{"formula": "the aqueous cleavage of the Hf-O bond of Hf(OH)3-OHf(OH)3 (a cluster model of HfO2) by H2O2 (keeping its O-O bond)", "case": "3 further explicit waters, etchant at 1 mol/L, a path on which the metal first binds the new group", "xc": "ωB97M-V/SMD//B3LYP-D4", "remark": "this method missed its lab check; includes the metal's uptake of water; the metal may hold too few waters; forms with a further bridge, which can be much lower, were left out", "G_rel of intermediate 3 (bond intact, new non-H2O ligand on metal, zero at separated reactants, 25 °C) [kJ mol⁻¹]": -92.6, "Gibbs free energy of the fourth transition state (2 H transfers) relative to the separated reactants at 25 °C [kJ mol⁻¹]": -38.0, "Gibbs energy of the fourth intermediate relative to the separated reactants (with the bond whole and a new group other than water on the metal, 25 °C) [kJ/mol]": -46.6, "free-energy difference at 25 °C (fifth transition state, with Hf–O cleavage, minus separated reactants) [kJ mol⁻¹]": -38.4, "ΔGPC relative to isolated reactants (T = 25 °C) [kJ mol⁻¹]": -51.3}